compound & system & functional & remark & result \\
\hline
V_Si near the Si$_2$N$_2$O/Si(001) interface & 7.8 Å into the Si from interface 1, at a site bonded to 4 Si & DFT-HSE06 & one site in one model; a nearby site is lower; a lower state of another sort isn't counted; this method missed its lab check & vertical level above valence band of Si (charge +1 to 0) 0.51 eV; relaxation energy after the vertical transition (charge +1 to 0) 0.46 eV; mass-weighted displacement ΔQ between the charge states (+1/0) 6.9 amu^½ Å \\
interstitial hydrogen near the Si$_3$N$_4$/Si(111) heterointerface & 0.6 Å into the amorphous Si3N4 from interface 1, bonded to 1 N at charge +1, bonded to 1 Si at charge -1 & DFT-HSE06 & one site in one model; one charge is only metastable; its rebonding leaves an atom further out short of a bond; this method missed its lab check; includes rebonding & vertical level above valence band of Si (charge 0 to +1) -0.03 eV; relaxation energy after the vertical transition (charge 0 to +1) 1.65 eV; mass-weighted displacement ΔQ between the charge states (+1/0) 5.8 amu^½ Å \\
V_Si near the Si$_4$O$_5$N$_2$/Si(001) interface & 3.3 Å into the Si from interface 2, at a site bonded to 4 Si & DFT-HSE06 & one site in one model; a metastable level; includes a wider rearrangement of the stack; the carrier is trapped on other atoms nearby; its rebonding leaves an atom further out short of a bond; not converged with the cell's size; a broken-symmetry spin state; this method missed its lab check; includes rebonding & vertical level above valence band of Si (charge -2 to -1) 0.67 eV; relaxation energy after the vertical transition (charge -2 to -1) 0.45 eV; mass-weighted displacement ΔQ between the charge states (-1/-2) 16.1 amu^½ Å \\
near-interface V_O in a HfO$_2$/SiO$_2$/Si(001) heterostructure & 2.8 Å into the amorphous HfO2 from interface 3, the second interface of SiO2 with HfO2, at a site bonded to 4 Hf & DFT-HSE06 & one site in one model; a metastable level; a nearby site is lower; a lower state of another sort isn't counted; this method missed its lab check & vertical level above valence band of Si (charge +1 to 0) 1.33 eV; relaxation energy after the vertical transition (charge +1 to 0) 1.00 eV; mass-weighted displacement ΔQ between the charge states (+1/0) 4.4 amu^½ Å \\
interstitial Si near the interface of SiO2 on Si(001) (model 3) & 2.3 Å into the amorphous SiO2 from interface 1, bonded to 2 O + 2 Si at charge +2, bonded to 3 Si at charge -2 & DFT-HSE06 & one site in one model; one charge is only metastable; includes a wider rearrangement of the stack; the defect moves or rebonds away from this site; not converged with the cell's size; its depth differs with its charge; this method missed its lab check; includes rebonding & vertical level above valence band of Si (charge +1 to 0) 0.80 eV; relaxation energy after the vertical transition (charge +1 to 0) 2.41 eV; mass-weighted displacement ΔQ between the charge states (+1/0) 13.2 amu^½ Å \\
near-interface V_O in a ZrO$_2$/SiO$_2$/Si(001) heterostructure & 2.8 Å into the amorphous ZrO2 from interface 3, the second interface of SiO2 with ZrO2, at a site bonded to 4 Zr & DFT-HSE06 & one site in one model; a metastable level; this method missed its lab check & vertical level above valence band of Si (charge +1 to 0) 1.27 eV; relaxation energy after the vertical transition (charge +1 to 0) 0.90 eV; mass-weighted displacement ΔQ between the charge states (+1/0) 3.2 amu^½ Å \\